Computed values

When HgAg₂GeSTe₃ (Cm, #8) is calculated with GW (G0W0 from r2SCAN), the calculated largest E_g near the Fermi energy is 0.553 eV and the calculated gap between the highest occupied and lowest unoccupied levels is 0.553 eV. When a neutral copper interstitial defect in antifluorite Mg₂Ge (Fm-3m, #225) (supercell of 24 atoms, under germanium-rich conditions) is calculated with DFT (PBEsol), the energy of formation is 0.76 eV. We ran DFT (PBEsol) on AlMo₂W (P4₂/mmc, #131) and found that its elastic stiffness c33 is 498.9 GPa, its elastic stiffness c44 is 113.9 GPa, its Voigt-Reuss-Hill Poisson ratio ν_VRH is 0.268, its longitudinal sound speed in the polycrystalline material is 6.224 km s⁻¹, its transverse wave speed c_T in a polycrystalline solid is 3.507 km s⁻¹ and its Debye temperature derived from elastic moduli is 471.1 K. When TaHf₂VC₄ (R-3m, #166) is calculated with WC, the DOS within ~0.4 eV of E_F is 0.337 states/eV per atom. When a (110) film of VFe2Pt3 (about 8 Å thick ({110} on the underlying tetragonal axes), with Mn for the outermost Fe) is calculated with DFT (PBEsol) (remark: doubtful), the mean NN distance is 2.641 angstrom, the thickness between the outermost atoms is 5.952 angstrom and the substituent–host NN distance in the slab is 2.670 angstrom. We ran DFT (r2SCAN) on NiZnAs (P4/nmm) and found that its DOS within ~0.4 eV of E_F is 0.432 states/eV per atom. When Al₂VTi (P4/mmm, #123) is calculated with TM, the DOS within ~0.4 eV of E_F is 0.761 states/eV per atom. We ran PET-OMAD-S (machine-learned potential) on ordered CdSe₀.₂₅Te₀.₂₅S₀.₅ (Amm2, #38) and found that its arithmetic mean of the Voigt and Reuss shear moduli is 15.06 GPa, its E_VRH is 41.21 GPa, its highest zone-center phonon frequency of the computed cell is 261.1 1/cm, its Cd₄SeTe₃–Cd₄SeS₃ mixing energy (Amm2 endmembers as reference) is 19.59 meV per atom, its Voigt-Reuss-Hill Poisson ratio ν_VRH is 0.368 and its longitudinal sound speed in the polycrystalline material is 3.663 km s⁻¹. We ran PBEsol+DMFT on calcium incorporated on the molybdenum sublattice in cubic perovskite MoBaO₃ (1 out of 8) and found that its largest persistent d-electron local moment in the paramagnet is 1.149 μB and its largest instantaneous d-shell magnetic moment is 1.987 μB. When a neutral palladium-on-cobalt antisite defect (next to 1 Pd and 6 Te) in NiPdCo₂Te₆ (R3, #146) (30-atom supercell, elemental reference states) is calculated with SevenNet-l3i5 (machine-learned potential), the energy of formation is -0.58 eV. When the (001) face of PdSrP (P2₁3, #198) (film thickness 6.4 Å) is calculated with r2SCAN+SOC (remark: doubtful: it includes the strain energy of another functional's geometry), the E_surf is 1.00 J/m2. When the (110) surface of HfIrCoIn (F-43m) (9.0 Å film) is calculated with DFT (PBEsol) (remark: doubtful: the cells may be in different spin or electronic states, so their differences needn't come from the stated change), the net magnetization is 0.03 Bohr magnetons per atom. We ran DFT (PBEsol) on the (100) face of GaNiFe₂ (I4/mmm, #139) (film thickness 6.9 Å) and found that its E_vac − E_F is 4.57 eV. When a neutral vacancy on the rhodium sublattice in Rh₂CaO₆ (P-31m, #162) (27-atom supercell, elemental reference states) is calculated with OFR2 (remark: doubtful: it includes the strain energy of another functional's geometry), the energy of formation is 6.49 eV. We ran DFT (r2SCAN) on Zr substituting for Ti (next to 6 V) in Ti5V7 (P-3m1) (1 in 15) and found that its DOS within ~0.4 eV of E_F is 1.798 states/eV per atom. When the (11-20) face of ordered MgSe₀.₅Te₀.₅ (P3m1, #156) (film thickness 11.0 Å) is calculated with DFT (r2SCAN), the VBM depth below vacuum is 6.08 eV. We ran DFT (r2SCAN) on Ga₂TiZr₂ (C2/m, #12) and found that its unit-cell parameter a is 6.964 angstrom, its cell parameter along the b axis is 8.392 angstrom and its c is 3.932 angstrom. When a neutral vacancy on the platinum sublattice (site 4 of 5) in Cu₃Pt₅ (P1, #1) (simulation box of 24 atoms) is calculated with r2SCAN+rVV10, the DOS within ~0.4 eV of E_F is 0.824 states/eV per atom. We ran SevenNet-l3i5 (machine-learned potential) on PdAg2GaF6 (P-1) and found that its cell volume per atom is 14.1 Å^3/atom. We ran PET-OMat-S (machine-learned potential) on tungsten incorporated on the tantalum sublattice (site 4 of 4) in Cr₂Ta₄C₃ (P3m1, #156) (1 out of 16) and found that its substitution energy E_sub is 0.54 eV. When PtNi₃Nb₄ (Fmm2, #42) is calculated with DFT (LDA), the DOS within ~0.4 eV of E_F is 0.981 states/eV per atom. When the (100) surface of Ag2ZnIn (I4/mmm) (8.3 Å film) is calculated with DFT (PBEsol), the E_surf is 0.91 J/m2. We ran DFT (r2SCAN) on a neutral antimony-on-phosphorus antisite defect (site 2 of 3) in Ga₇P₃As₂Sb₂ (Cm, #8) (simulation box of 42 atoms) and found that its average displacement of first-nearest-neighbor atoms away from the defect site is 0.193 angstrom and its greatest distance moved by any host atom is 0.259 angstrom. When Li3Ta2NbCo3Al3 (Imm2) is calculated with r2SCAN+rVV10 (remark: doubtful), the harmonic average of the effective mass of holes over crystal directions is 0.432 m₀. When a neutral Al-on-Pt antisite in PtNi3Al4 (I4/mmm) (32-atom cell) is calculated with DFT (r2SCAN), the average displacement of first-nearest-neighbor atoms away from the defect site is 0.049 angstrom and the greatest distance moved by any host atom is 0.073 angstrom. When the (100) face of TiBa₂Se₄ (I4/mmm, #139) (film thickness 7.4 Å) is calculated with hybrid DFT (HSE06) (remark: doubtful: the cell's symmetry or starting geometry may have kept it from a lower structure), the calculated E_g^dir is 0.758 eV. When the (100) face of Ga₅InN₆ (C2, #5) (film thickness 9.7 Å) is calculated with TASK, the VBM depth below vacuum is 5.77 eV. We ran DFT (PBEsol) on a neutral vacancy on the aluminum sublattice (site 2 of 2) in Al₄BaO₇ (C2/c, #15) (simulation box of 48 atoms) and found that its total magnetic moment per cell is 3 μB and its largest atomic spin magnetic moment is 0.581 μB. When As substituting for Se in CaCu2Sb2O4Se2 (P-1) (1 in 8) is calculated with r2SCAN+D3(BJ), the DOS within ~0.4 eV of E_F is 0.324 states/eV per atom. When a 2D sheet of PtTiSe₄ (C2/m, #12) (2L) is calculated with HSE06+D3, the calculated E_g^dir is 1.511 eV. When Mo₈Nb₂Hf (C2/m, #12) is calculated with DFT (PBEsol), the DOS within ~0.4 eV of E_F is 0.590 states/eV per atom. We ran DFT (PBEsol) on Ca₂SrP₂ (P-3m1, #164) (remark: doubtful: it relaxed to a cell whose proportions differ from the given one's by over 8%) and found that its cell volume per atom is 27.8 Å^3/atom.